First-principles data

crystal  method  remark  ΔE_form (ref. Ru(s), HF(g), PH3(g), H2(g)) [eV]
RuH2(PF3)3 adsorbed on Ru(0001)  optB88-vdW//rev-vdW-DF2  the same calculation in rev-vdW-DF2 missed its lab check; some starts fell apart, so it may be short-lived  -8.81